Calculated properties

Within rVV10, the (11$\bar{2}$0) surface plane of magnesium boride (Mg$_2$B) (P$\bar{3}$m1, trigonal) (9.4 Å slab) (remark: doubtful: it includes the strain energy of another functional's geometry) is found to have a surface energy of 1.19 J/m².

the (110) intermetallic MgIr$_4$ surface (I4/m, tetragonal) (17.2 Å slab) was studied in HSEsol (remark: doubtful: it includes the strain energy of another functional's geometry), where its surface energy equals 3.62 J/m².

Within BLYP, the (10$\bar{1}$0) intermetallic AgCuAl$_3$ surface (P$\bar{3}$m1, trigonal) (11.0 Å slab) (remark: doubtful: it includes the strain energy of another functional's geometry) is found to have a surface energy of 0.59 J/m².

Within r2SCAN, the (110) intermetallic Y$_5$Cu$_4$Al surface (P4/mmm, tetragonal) (9.7 Å slab) is found to have a surface energy of 1.17 J/m².

Within OFR2, the (100) surface of PtZn3 (Pmmn) (4.4 Å film) (remark: doubtful: it includes the strain energy of another functional's geometry) is found to have a surface energy of 1.11 J/m².

the (010) AgScTe$_2$O$_8$ surface (Cmmm, orthorhombic) (10.7 Å slab) was studied in mBEEF (remark: doubtful: it includes the strain energy of another functional's geometry), where its surface energy equals 0.22 J/m².

the (110) intermetallic Pd$_8$In surface (I4/mmm, tetragonal) (5.9 Å slab) was studied in r2SCAN, where its surface energy equals 1.70 J/m².

Within PBEsol, the (110) surface plane of TaN (tantalum nitride) (I4$_1$md, tetragonal) (9.2 Å slab) is found to have a surface energy of 3.31 J/m².

Within r2SCAN, the (101) intermetallic CaZr$_4$Zn$_5$ surface (P4/mmm, tetragonal) (9.9 Å slab) is found to have a surface energy of 1.71 J/m².

the (10$\bar{1}$0) intermetallic MgNi surface (P6$_3$/mmc, hexagonal) (8.6 Å slab) was studied in HSE06 (remark: doubtful: it includes the strain energy of another functional's geometry), where its surface energy equals 1.38 J/m².

Within r2SCAN, the (101) surface plane of hafnium manganese boride (Hf$_2$MnB$_2$) (P4/mbm, tetragonal) (7.3 Å slab) is found to have a surface energy of 3.02 J/m².

the (010) intermetallic ScPdAu$_4$ surface (C2/m, monoclinic) (12.9 Å slab) was studied in r2SCAN, where its surface energy equals 1.21 J/m².

the (11$\bar{2}$0) intermetallic Mg$_4$Ag$_3$Sn surface (R$\bar{3}$m, rhombohedral) (7.1 Å slab) was studied in LDA (remark: doubtful: it includes the strain energy of another functional's geometry), where its surface energy equals 0.94 J/m².

Within PBEsol, the (110) surface of Sc3Ir2Cu (P4/mmm) (8.9 Å film) is found to have a surface energy of 1.70 J/m².

The (001) surface plane of InP (indium phosphide) (P4$_2$/mnm, tetragonal) (18.7 Å slab) was studied in PET-MAD-S 1.6 (machine-learned potential), where its surface energy equals 0.71 J/m². In the lab, InP (F-43m) shows a surface energy of 0.86 J/m² ((110) face, fracture surface energy).

Within LDA, the (010) Pb$_3$SeTe$_2$ surface (Pmmn, orthorhombic) (6.4 Å slab) (remark: doubtful: it includes the strain energy of another functional's geometry) is found to have a surface energy of 0.21 J/m².